Simulation summary

LAK on r2SCAN geometries run on amorphous 3:1:1 indium-gallium-zinc oxide, O atom (bonded to 3 In and 1 Ga; 4.00 Å from the defect) at interstitial H (charge -1; as a hydroxyl; nearest metals Ga at 2.5 Å, In at 2.6 Å, In at 2.7 Å, Zn at 2.8 Å and In at 2.8 Å) (remark: such values missed their lab check; a learned potential made the glass; it may ionize in a larger cell; metals trap two of the electrons, and in HSE06 such forms are almost never as stable as charge +1) finished: quadrupole coupling C_Q of ¹⁷O = 2.39 MHz
ωB97M-V with measured sublimation enthalpies and rev-vdW-DF2's formation energy of the solid run on reaction Cu(P(CH3)3)Cp(g) + 2 [AlH(CH3)2]2(g) → CuAl(s) + Al(CH3)2Cp(g) + 2 Al(CH3)3(g) + P(CH3)3(g) + 2 H2(g) (remark: this method missed its lab check) finished: reaction enthalpy at 298 K = 0.23 eV
r2SCAN on HSE06 geometries run on zinc blende gallium arsenide [F-43m], Ta interstitial (Ta_i), charge +1, spin 1, about C3v symmetry, nucleus: Ga with 4 As at 2.38 to 2.55 Å and 1 Ta at 2.69 Å, 2.69 Å from the atom with the most spin, mean of 3 alike (remark: the isotropic part lacks core polarization; in a test radical the isotropic part was over 25% off the all-electron value) finished: isotropic ⁶⁹Ga hyperfine coupling a = -31.5 MHz, axial ⁶⁹Ga hyperfine coupling b (A∥ = a + 2b) = 4.62 MHz
HSE06 hybrid DFT run on nitrogen-vacancy–fluorine complex near the interface of Si3N4-capped polar GaN, interface 1 (Si3N4 on Ga-polar GaN(0001)), 1.4 Å into the GaN (remark: one site in one model) finished: net spin moment (charge state +1) = 1 μB, length of the F atom's shortest bond, to Ga (charge state +1) = 1.978 Å, intrinsic atomic orbital (IAO) charge of the F atom (charge state +1) = -0.42 e, largest Hirshfeld spin of one atom, on Ga (charge state +1) = 0.34 μB